PdBaNaH<sub>3</sub> (P6<sub>3</sub>/mmc) / r2SCAN / Na-site V<sub>zz</sub> -0.116 ×10²¹ V/m² / asymmetry parameter η of the Na EFG tensor 0.00 / size of the Na NMR quadrupolar coupling C<sub>Q</sub> 0.292 MHz / highest-frequency Na NQR line 0.146 MHz / Ba-site V<sub>zz</sub> 11.0 ×10²¹ V/m² / asymmetry parameter η of the Ba EFG tensor 0.00
CaYbCN<sub>2</sub>Cl<sub>2</sub> (Cm) / r2SCAN / Ca-site V<sub>zz</sub> 1.18 ×10²¹ V/m² / asymmetry parameter η of the Ca EFG tensor 0.76 / size of the Ca NMR quadrupolar coupling C<sub>Q</sub> 1.16 MHz / highest-frequency Ca NQR line 0.234 MHz / Yb-site V<sub>zz</sub> 5.89 ×10²¹ V/m² / asymmetry parameter η of the Yb EFG tensor 0.58
Zn<sub>2</sub>Au<sub>5</sub>Sr<sub>2</sub> (P4/mmm) / r2SCAN / Zn-site V<sub>zz</sub> -0.20 ×10²¹ V/m² / asymmetry parameter η of the Zn EFG tensor 0.00 / size of the Zn NMR quadrupolar coupling C<sub>Q</sub> 0.598 MHz / highest-frequency Zn NQR line 0.179 MHz
PaOSeCl (R3m) / r2SCAN+rVV10 / Se-site V<sub>zz</sub> 6.74 ×10²¹ V/m² / asymmetry parameter η of the Se EFG tensor 0.00 / Cl-site V<sub>zz</sub> 3.35 ×10²¹ V/m² / asymmetry parameter η of the Cl EFG tensor 0.00 / size of the Cl NMR quadrupolar coupling C<sub>Q</sub> 6.62 MHz / highest-frequency Cl NQR line 3.31 MHz
ZrInTlSe<sub>3</sub> (P2<sub>1</sub>/m) / r2SCAN+rVV10 / Tl-site V<sub>zz</sub> -1.41 ×10²¹ V/m² / asymmetry parameter η of the Tl EFG tensor 0.72 / In-site V<sub>zz</sub> -7.85 ×10²¹ V/m² / asymmetry parameter η of the In EFG tensor 0.12 / size of the In NMR quadrupolar coupling C<sub>Q</sub> 146 MHz / highest-frequency In NQR line 24.4 MHz
Al<sub>2</sub>Cu<sub>9</sub>La (I4<sub>1</sub>/amd) / r2SCAN / La-site V<sub>zz</sub> 1.01 ×10²¹ V/m² / asymmetry parameter η of the La EFG tensor 0.00 / size of the La NMR quadrupolar coupling C<sub>Q</sub> 5.05 MHz / highest-frequency La NQR line 1.08 MHz / Al-site V<sub>zz</sub> 1.35 ×10²¹ V/m² / asymmetry parameter η of the Al EFG tensor 0.86
Au4Sn3 (I-43d) / r2SCAN / Sn-site V<sub>zz</sub> 1.01 ×10²¹ V/m² / asymmetry parameter η of the Sn EFG tensor 0.00
B2Ba2O6Zn (R-3m, rhombohedral) / r2SCAN / Ba-site V<sub>zz</sub> 18.8 ×10²¹ V/m² / asymmetry parameter η of the Ba EFG tensor 0.00 / size of the Ba NMR quadrupolar coupling C<sub>Q</sub> 107 MHz / highest-frequency Ba NQR line 53.6 MHz / Zn-site V<sub>zz</sub> 0.67 ×10²¹ V/m² / asymmetry parameter η of the Zn EFG tensor 0.00
PbSr<sub>3</sub>H<sub>2</sub> (Cmcm) / r2SCAN+rVV10 / Pb-site V<sub>zz</sub> -18.3 ×10²¹ V/m² / asymmetry parameter η of the Pb EFG tensor 0.07 / H-site V<sub>zz</sub> -0.022 ×10²¹ V/m² / asymmetry parameter η of the H EFG tensor 0.51 / size of the H NMR quadrupolar coupling C<sub>Q</sub> 0.0015 MHz / highest-frequency H NQR line 0.0014 MHz
SnIn<sub>2</sub>LaTe<sub>4</sub> (P2/m) / r2SCAN+rVV10 / La-site V<sub>zz</sub> 1.16 ×10²¹ V/m² / asymmetry parameter η of the La EFG tensor 0.79 / size of the La NMR quadrupolar coupling C<sub>Q</sub> 5.79 MHz / highest-frequency La NQR line 1.16 MHz / Sn-site V<sub>zz</sub> 3.53 ×10²¹ V/m² / asymmetry parameter η of the Sn EFG tensor 0.47
Pd<sub>4</sub>Ba<sub>2</sub>GeAs<sub>3</sub> (P-4m2) / r2SCAN / Ba-site V<sub>zz</sub> -1.55 ×10²¹ V/m² / asymmetry parameter η of the Ba EFG tensor 0.13 / size of the Ba NMR quadrupolar coupling C<sub>Q</sub> 8.83 MHz / highest-frequency Ba NQR line 4.43 MHz / Ge-site V<sub>zz</sub> -12.8 ×10²¹ V/m² / asymmetry parameter η of the Ge EFG tensor 0.00
ordered Au<sub>3</sub>In<sub>0.5</sub>Ga<sub>0.5</sub> (P4/mmm) / r2SCAN / Ga-site V<sub>zz</sub> -0.17 ×10²¹ V/m² / asymmetry parameter η of the Ga EFG tensor 0.00 / size of the Ga NMR quadrupolar coupling C<sub>Q</sub> 0.702 MHz / highest-frequency Ga NQR line 0.351 MHz